First-principles data

1. MgSn2Se3 (C2/m), C2/m order: vdW-DF-cx (remark: doubtful: it includes the strain energy of another functional's geometry) energy relative to the Immm order -2.929 meV/atom
2. Sn<sub>2</sub>GeSe<sub>3</sub> (C2/m), C2/m ordering: MS1 (remark: doubtful: it includes the strain energy of another functional's geometry) energy relative to the Immm order -2.662 meV/atom
3. Lu<sub>2</sub>SSe<sub>2</sub> (C2/m), C2/m ordering: PBEsol+D3(BJ) (remark: doubtful: it includes the strain energy of another functional's geometry) energy relative to the Immm order -6.370 meV/atom
4. Ba<sub>6</sub>Au<sub>3</sub>Sb<sub>2</sub>As (C2/c): HISS (remark: doubtful: it includes the strain energy of another functional's geometry) energy relative to the Immm order 0.074 meV/atom
5. HfSn<sub>2</sub>SiO<sub>8</sub> (Pmmm): r2SCAN meta-GGA (remark: doubtful: a label or description may not fit the structure that was computed) energy relative to the Immm order 64.41 meV/atom
6. CaMg<sub>2</sub>S<sub>3</sub> (C2/c): HSE06 hybrid DFT energy relative to the Immm order -1.440 meV/atom
7. NaIn<sub>2</sub>Br<sub>3</sub> (C2/c), C2 ordered phase, 56% dissimilar pairs: DFT-LDA (remark: doubtful: it includes the strain energy of another functional's geometry) energy relative to the Immm order 3.851 meV/atom
8. Li2RuO3 (C2/m): MACE-MPA-0 (machine-learned potential) (remark: doubtful: it relaxed to a cell whose proportions differ from the given one's by over 8%) energy relative to the Immm order -18.30 meV/atom
9. CaPb<sub>2</sub>Te<sub>3</sub> (C2/c): GGA-PBEsol energy relative to the Immm order 0.172 meV/atom
10. Al3P2As (C2/c): HSE03 (remark: doubtful: it includes the strain energy of another functional's geometry) energy relative to the Immm order 1.529 meV/atom
11. Cs<sub>3</sub>Au<sub>2</sub>I (C2/m), C2/m ordering: r2SCAN meta-GGA energy relative to the Immm order -1.696 meV/atom
12. Sc<sub>3</sub>Sb<sub>2</sub>Te (C2/m), C2/m ordering: optB88-vdW (remark: doubtful: it includes the strain energy of another functional's geometry) energy relative to the Immm order -0.284 meV/atom
13. Ba3SrAu2O (Cmme): optB88-vdW (remark: doubtful: it includes the strain energy of another functional's geometry) energy relative to the Immm order -2.760 meV/atom
14. ordered Al<sub>0.5</sub>Ga<sub>0.5</sub>B<sub>2</sub> (Fmm2): HSE06 hybrid DFT (remark: doubtful: it includes the strain energy of another functional's geometry) energy relative to the Immm order -3.871 meV/atom
15. Y<sub>3</sub>PS<sub>2</sub> (C2/m), C2/m ordering: DFT-LDA (remark: doubtful: it includes the strain energy of another functional's geometry) energy relative to the Immm order 2.143 meV/atom
16. Ca<sub>2</sub>CdO<sub>3</sub> (C2/m): DFT-LDA (remark: doubtful: it includes the strain energy of another functional's geometry) energy relative to the Immm order 1.363 meV/atom